Compound; Method; Remark; Dissociation energy at 0 K [eV]
breakup of the free negative ion SOF3⁻ into SOF2⁻ and F fragments; ωB97M-V//ωB97X-D3(BJ); not checked against measurements; 4.15